* O vacancy near the interface of nitrided SiO2 on 4H-SiC(11-20), 2.0 Å into the amorphous SiO2 from interface 1, at a site bonded to 2 Si: DFT (r2SCAN) (remark: one site in one model; a metastable level in HSE06; the same calculation in HSE06 missed its lab check) ε(+2/+1) − E$_{VBM}$, 4H-SiC 0.07 eV